{"formula": "Y₅Sb₃", "sg": "#193", "case": "neutral yttrium vacancy defect (15-fold site), 32-atom supercell, Sb-rich conditions", "xc": "GGA-PBEsol", "formation energy [eV]": 0.86}
{"formula": "ordered Hf₀.₃₇₅Zr₀.₃₇₅Ti₀.₂₅N", "sg": "#8", "case": "neutral nitrogen vacancy defect (next to 4 Hf, 1 Ti and 1 Zr), 48-atom cell, μ_i = μ_i(pure element)", "xc": "GGA-PBEsol", "formation energy [eV]": 3.42}
{"formula": "KAuS₃", "sg": "#15", "case": "neutral potassium vacancy defect, 30-atom cell, μ_i = μ_i(pure element)", "xc": "PET-OMAD-S (machine-learned potential)", "formation energy [eV]": 2.65}
{"formula": "HfAlC₂", "sg": "#123", "case": "neutral aluminum-on-hafnium antisite, 32-atom cell, μ_i = μ_i(pure element)", "xc": "PET-OMAD-S (machine-learned potential)", "formation energy [eV]": 2.98}